{"compound": "aqueous conversion of [TeCl3(OH)(H2O)] (square pyramidal, singlet) to [TeCl3(OH)(H2O)2] (octahedral, singlet)", "system": "water gained or lost referenced to the liquid", "method": "ωB97M-V/SMD//B3LYP-D4 with 12 explicit outer waters and a learned potential's vibrations", "remark": "not checked against measurements; unsure by about 10 kJ/mol", "standard free energy change ΔG° at 25 °C [kJ mol⁻¹]": 6.0}
{"compound": "aqueous conversion of [Cu(C2H4N4)(OH)(H2O)3]⁺ (square pyramidal, doublet, ligand bound by 1 ring N, protonated at ring N) to [Cu(C2H3N4)(H2O)4]⁺ (square pyramidal, doublet, ligand bound by 1 ring N)", "system": "balanced by liquid water; ligand, in any protonation state: 3-amino-1,2,4-triazole", "method": "ωB97M-V/SMD//B3LYP-D4 with 12 explicit outer waters and a learned potential's vibrations", "remark": "not checked against measurements; unsure by about 10 kJ/mol", "standard free energy change ΔG° at 25 °C [kJ mol⁻¹]": 10.0}
{"compound": "aqueous conversion of [Ti(HCO3)(OH)3(H2O)2] (distorted octahedral, singlet, ligand bound by 1 O, protonated at O) to [TiO(HCO3)(OH)(H2O)2] (square pyramidal, singlet, ligand bound by 1 O, protonated at O)", "system": "balanced by liquid water; ligand, in any protonation state: carbonate", "method": "LC-ωPBE-D3(BJ)/SMD//B3LYP-D4 with no outer waters", "remark": "not checked against measurements", "standard free energy change ΔG° at 25 °C [kJ mol⁻¹]": 2.3}
{"compound": "aqueous conversion of [RuF3(OH)(H2O)2] (octahedral, triplet) to [RuF3(OH)(H2O)2] (octahedral, singlet)", "method": "LC-ωPBE-D3(BJ)/SMD//B3LYP-D4 with no outer waters", "remark": "not checked against measurements", "standard free energy change ΔG° at 25 °C [kJ mol⁻¹]": 85.8}
{"compound": "the aqueous conversion of [FeF(OH)(H2O)4] (octahedral, quintet) to [FeF(OH)(H2O)2] (tetrahedral, quintet)", "system": "balanced by liquid water", "method": "LC-ωPBE-D3(BJ)/SMD//B3LYP-D4 with no outer waters", "remark": "not checked against measurements", "standard free energy change ΔG° at 25 °C [kJ mol⁻¹]": -12.6}
{"compound": "aqueous conversion of [Ta(C5H7O2)(OH)4] (octahedral, singlet, ligand bound by 2 carbonyl O) to [TaO(C5H7O2)(OH)2] (square pyramidal, singlet, ligand bound by 2 carbonyl O)", "system": "balanced by liquid water; ligand, in any protonation state: acetylacetonate", "method": "r2SCAN-D4/SMD//B3LYP-D4 with no outer waters", "remark": "not checked against measurements", "standard free energy change ΔG° at 25 °C [kJ mol⁻¹]": 26.5}
{"compound": "aqueous conversion of [Cu(C3H6NO2)(H2O)] (distorted T-shaped, singlet, ligand bound by 1 amine N and 1 carboxyl O) to [Cu(C3H6NO2)(H2O)2] (T-shaped, singlet, ligand bound by 1 amine N)", "system": "balanced by liquid water; ligand, in any protonation state: L-alaninate", "method": "r2SCAN-D4/SMD//B3LYP-D4 with no outer waters", "remark": "not checked against measurements", "standard free energy change ΔG° at 25 °C [kJ mol⁻¹]": 13.3}
{"compound": "the aqueous conversion of [Cu(C2H7NO)(H2O)2]⁺ (T-shaped, singlet, ligand bound by 1 amine N, protonated at alcohol O) to [Cu(C2H7NO)(H2O)3]⁺ (seesaw, singlet, ligand bound by 1 amine N, protonated at alcohol O)", "system": "balanced by liquid water; ligand, in any protonation state: ethanolamine", "method": "PBE0-D3(BJ)/SMD//B3LYP-D4 with no outer waters", "remark": "not checked against measurements", "standard free energy change ΔG° at 25 °C [kJ mol⁻¹]": 13.1}
{"compound": "aqueous conversion of [Ag(C3H2O4)(H2O)2]⁻ (roughly seesaw, singlet, ligand bound by 2 carboxyl O) to [Ag(C3H2O4)(H2O)2]⁻ (T-shaped, singlet, ligand bound by 1 carboxyl O)", "system": "ligand, in any protonation state: malonate", "method": "PBE0-D3(BJ)/SMD//B3LYP-D4 with no outer waters", "remark": "not checked against measurements", "standard free energy change ΔG° at 25 °C [kJ mol⁻¹]": 0.0}
{"compound": "aqueous conversion of [Cu(C3H3NS)(H2O)5]²⁺ (octahedral, doublet, ligand bound by 1 ring N) to [Cu(C3H3NS)(H2O)4]²⁺ (square pyramidal, doublet, ligand bound by 1 ring N)", "system": "balanced by liquid water; ligand, in any protonation state: thiazole", "method": "LC-ωPBE-D3(BJ)/SMD//B3LYP-D4 with no outer waters", "remark": "not checked against measurements", "standard free energy change ΔG° at 25 °C [kJ mol⁻¹]": -4.7}
{"compound": "aqueous conversion of [Zr(C3H2O4)2(H2O)4] (square antiprismatic, singlet, ligand bound by 4 carboxyl O) to [Zr(C3H2O4)(C3H3O4)(OH)(H2O)3] (pentagonal bipyramidal, singlet, ligand bound by 3 carboxyl O, protonated at carboxyl O)", "system": "balanced by liquid water; ligand, in any protonation state: malonate", "method": "ωB97M-V/SMD//B3LYP-D4 with no outer waters", "remark": "not checked against measurements", "standard free energy change ΔG° at 25 °C [kJ mol⁻¹]": 11.3}
{"compound": "aqueous conversion of [Sr(C6H5O7)(H2O)5]⁻ (dodecahedral, singlet, ligand bound by 1 alcohol OH and 2 carboxyl O, protonated at coordinated alcohol O) to [Sr(C6H5O7)(H2O)6]⁻ (square antiprismatic, singlet, ligand bound by 2 carboxyl O, protonated at alcohol O)", "system": "balanced by liquid water; ligand, in any protonation state: citrate", "method": "LC-ωPBE-D3(BJ)/SMD//B3LYP-D4 with no outer waters", "remark": "not checked against measurements", "standard free energy change ΔG° at 25 °C [kJ mol⁻¹]": 21.0}
{"compound": "the aqueous conversion of [Y(C6H4O2)(H2O)7]⁺ (capped square antiprismatic, singlet, ligand bound by 2 phenolic O) to [Y(C6H4O2)(H2O)5]⁺ (pentagonal bipyramidal, singlet, ligand bound by 2 phenolic O)", "system": "balanced by liquid water; ligand, in any protonation state: catecholate", "method": "LC-ωPBE-D3(BJ)/SMD//B3LYP-D4 with no outer waters", "remark": "not checked against measurements", "standard free energy change ΔG° at 25 °C [kJ mol⁻¹]": -24.5}
{"compound": "the aqueous conversion of [Hf(O2)(OH)3(H2O)2]⁻ (distorted pentagonal bipyramidal, singlet, ligand bound by 2 O) to [Hf(O2)(OH)3(H2O)]⁻ (trigonal prismatic, singlet, ligand bound by 2 O)", "system": "balanced by liquid water; ligand, in any protonation state: peroxide", "method": "LC-ωPBE-D3(BJ)/SMD//B3LYP-D4 with no outer waters", "remark": "not checked against measurements", "standard free energy change ΔG° at 25 °C [kJ mol⁻¹]": 1.9}
{"compound": "aqueous conversion of [In(NH3)2(OH)(H2O)3]²⁺ (distorted octahedral, singlet) to [In(NH3)2(OH)(H2O)4]²⁺ (pentagonal bipyramidal, singlet)", "system": "water gained or lost referenced to the liquid", "method": "LC-ωPBE-D3(BJ)/SMD//B3LYP-D4 with no outer waters", "remark": "not checked against measurements", "standard free energy change ΔG° at 25 °C [kJ mol⁻¹]": 28.5}
{"compound": "aqueous conversion of [Ge(OH)(H2O)3]⁺ (seesaw, singlet) to [Ge(OH)(H2O)2]⁺ (trigonal pyramidal, singlet)", "system": "water gained or lost referenced to the liquid", "method": "ωB97M-V/SMD//B3LYP-D4 with no outer waters", "remark": "not checked against measurements", "standard free energy change ΔG° at 25 °C [kJ mol⁻¹]": -7.7}